Calculated properties

Formula, Case, Functional, Remark, Result
amorphous oxide with a metal composition of In:Ga:Zn = 1:2:1, "Ga atom (bonded to 4 O; 3.78 Å from the defect) at interstitial H (charge +1; as a hydroxyl; nearest metals Ga at 2.4 Å, Ga at 2.4 Å, Zn at 2.6 Å, Zn at 2.7 Å and In at 2.8 Å)", LAK on r2SCAN geometries, such values missed their lab check; a learned potential made the glass, gallium-71 quadrupolar coupling C_Q 12.0 MHz
amorphous Ga-Zn-O with Ga:Zn = 2:1, "Ga atom (bonded to 4 O and 1 H; to 5 O without the defect; 1.76 Å from the defect) at an O vacancy holding two H (charge +2; as one H on metal and a hydroxyl; the missing O was bonded to 2 Ga and 2 Zn; nearest metals Ga at 1.9 Å, Zn at 1.9 Å, Ga at 2.4 Å, Zn at 2.5 Å and Zn at 3.3 Å)", HSE06 on r2SCAN geometries, "such values missed their lab check; a learned potential made the glass; the sign means little, as η is near 1", gallium-71 quadrupolar coupling C_Q -18.2 MHz
amorphous In-Ga-O with In:Ga = 1:5, "Ga atom (bonded to 4 O at 1.80 to 1.88 Å), non-defective cell, melt-quench realization 6", r2SCAN with semicore states, such values missed their lab check; a learned potential made the glass, gallium-71 quadrupolar coupling C_Q -17.0 MHz
amorphous Ga-Zn-O with Ga:Zn = 5:1, "Ga atom (bonded to 5 O; 3.91 Å from the defect) at an O vacancy (charge +2; the missing O was bonded to 3 Ga; nearest metals Ga at 1.9 Å, Ga at 2.6 Å, Ga at 2.8 Å, Ga at 3.0 Å and Ga at 3.0 Å)", HSE06 on r2SCAN geometries, such values missed their lab check; a learned potential made the glass; includes a lasting rearrangement of the glass, gallium-71 quadrupolar coupling C_Q -10.4 MHz
amorphous In-Ga-Zn oxide (In:Ga:Zn = 2:3:1), "Ga atom (bonded to 5 O; 3.10 Å from the defect) at an O vacancy holding one H (charge +1; as H on metal; the missing O was bonded to 2 In and 2 Ga; nearest metals In at 2.1 Å, Ga at 2.2 Å, Ga at 2.4 Å, In at 2.5 Å and Zn at 2.9 Å)", r2SCAN, "such values missed their lab check; a learned potential made the glass; the sign means little, as η is near 1", gallium-71 quadrupolar coupling C_Q 13.0 MHz; quadrupolar asymmetry parameter η_Q 0.92
amorphous In-Ga oxide (In:Ga = 2:1), "Ga atom (bonded to 4 O; 3.73 Å from the defect) at an O vacancy holding two H (charge +2; as one H on metal and a hydroxyl; the missing O was bonded to 2 In and 1 Ga; nearest metals Ga at 1.9 Å, In at 2.2 Å, In at 2.2 Å, In at 3.4 Å and In at 3.7 Å)", LAK on r2SCAN geometries, such values missed their lab check; a learned potential made the glass, gallium-71 quadrupolar coupling C_Q 13.1 MHz
amorphous In-Ga-Zn oxide (In:Ga:Zn = 1:4:1), "Ga atom (bonded to 4 O at 1.82 to 1.95 Å), defect-free, quenched sample 7", r2SCAN with semicore states, such values missed their lab check; a learned potential made the glass, gallium-71 quadrupolar coupling C_Q -18.5 MHz
Ga₂O₃ with an amorphous structure, "Ga atom (bonded to 4 O; to 5 O without the defect; 2.27 Å from the defect) at an O vacancy holding one H (charge +1; as H on metal; the missing O was bonded to 3 Ga; nearest metals Ga at 1.8 Å, Ga at 2.2 Å, Ga at 2.3 Å, Ga at 3.1 Å and Ga at 3.6 Å)", LAK on r2SCAN geometries, such values missed their lab check; a learned potential made the glass, gallium-71 quadrupolar coupling C_Q 18.3 MHz
amorphous Ga-Zn-O with Ga:Zn = 1:1, "Ga atom (bonded to 4 O; 2.36 Å from the defect) at an O vacancy holding two H (charge +2; as one H on metal and a hydroxyl; the missing O was bonded to 2 Ga and 1 Zn; nearest metals Zn at 1.7 Å, Ga at 1.8 Å, Ga at 3.0 Å, Ga at 3.1 Å and Ga at 3.6 Å)", r2SCAN, such values missed their lab check; a learned potential made the glass; includes a lasting rearrangement of the glass, gallium-71 quadrupolar coupling C_Q 18.3 MHz; quadrupolar asymmetry parameter η_Q 0.47
amorphous oxide with a metal composition of In:Ga:Zn = 3:2:1, "Ga atom (bonded to 4 O; 2.49 Å from the defect) at an O vacancy holding two H (charge +2; as one H on metal and a hydroxyl; the missing O was bonded to 3 In and 1 Ga; nearest metals In at 2.1 Å, In at 2.2 Å, Ga at 2.4 Å, In at 2.4 Å and Ga at 3.7 Å)", r2SCAN, such values missed their lab check; a learned potential made the glass, gallium-71 quadrupolar coupling C_Q 20.8 MHz; quadrupolar asymmetry parameter η_Q 0.49
amorphous Ga-Zn-O with Ga:Zn = 1:2, "Ga atom (bonded to 4 O at 1.81 to 1.88 Å) (the higher in coupling of 2 such), non-defective cell, melt-quench realization 3", LAK on r2SCAN geometries, such values missed their lab check; a learned potential made the glass, gallium-71 quadrupolar coupling C_Q 12.1 MHz
amorphous In-Ga-Zn oxide (In:Ga:Zn = 2:1:2), "Ga atom (bonded to 4 O at 1.85 to 1.92 Å), defect-free, quenched sample 7", LAK on r2SCAN geometries, such values missed their lab check; a learned potential made the glass, gallium-71 quadrupolar coupling C_Q 9.1 MHz
amorphous In-Ga-O with In:Ga = 1:2, "Ga atom (with a share of the trapped electrons; neighbours O at 1.87, 1.97 and 1.99 Å; nearest metal Ga at 2.67 Å; 1.71 Å from the defect) at an O vacancy (charge 0; the missing O was bonded to 3 Ga; nearest metals Ga at 1.6 Å, Ga at 1.7 Å, Ga at 2.3 Å, Ga at 2.9 Å and Ga at 3.1 Å)", r2SCAN, such values missed their lab check; a learned potential made the glass, gallium-71 quadrupolar coupling C_Q -26.6 MHz; quadrupolar asymmetry parameter η_Q 0.48
amorphous Ga-Zn-O with Ga:Zn = 1:5, "Ga atom (bonded to 4 O; 2.66 Å from the defect) at an O vacancy holding two H (charge 0; as two H on metals; the missing O was bonded to 1 Ga and 3 Zn; nearest metals Zn at 1.6 Å, Ga at 2.0 Å, Zn at 2.2 Å, Zn at 2.3 Å and Ga at 3.3 Å)", LAK on r2SCAN geometries, such values missed their lab check; a learned potential made the glass, gallium-71 quadrupolar coupling C_Q 14.7 MHz
a-InGaZnO₄ (cooling rate 3 K/ps), "Ga atom (bonded to 4 O; 3.58 Å from the defect) at an O vacancy (charge +2; the missing O was bonded to 1 In, 1 Ga and 1 Zn; nearest metals In at 2.1 Å, Ga at 2.4 Å, Zn at 2.7 Å, Ga at 3.6 Å and Ga at 3.7 Å)", LAK on r2SCAN geometries, "such values missed their lab check; a learned potential made the glass; includes a lasting rearrangement of the glass; the sign means little, as η is near 1", gallium-71 quadrupolar coupling C_Q -17.1 MHz
amorphous In-Ga oxide (In:Ga = 3:1), "Ga atom (bonded to 5 O; 2.40 Å from the defect) at interstitial H (charge +1; as a hydroxyl; nearest metals Ga at 2.4 Å, In at 2.6 Å, In at 2.7 Å, In at 2.9 Å and In at 3.1 Å)", LAK on r2SCAN geometries, such values missed their lab check; a learned potential made the glass, gallium-71 quadrupolar coupling C_Q 15.1 MHz
amorphous oxide with a metal composition of In:Ga:Zn = 2:1:3, "Ga atom (bonded to 4 O; 3.14 Å from the defect) at an O vacancy holding one H (charge -1; as H on metal; the missing O was bonded to 2 In and 1 Ga; nearest metals Ga at 2.0 Å, In at 2.4 Å, In at 2.4 Å, Zn at 3.1 Å and Ga at 3.1 Å)", LAK on r2SCAN geometries, "such values missed their lab check; a learned potential made the glass; it may ionize in a larger cell; metals trap two of the electrons, and in HSE06 such forms are almost never as stable as charge +1; includes a lasting rearrangement of the glass", gallium-71 quadrupolar coupling C_Q 27.0 MHz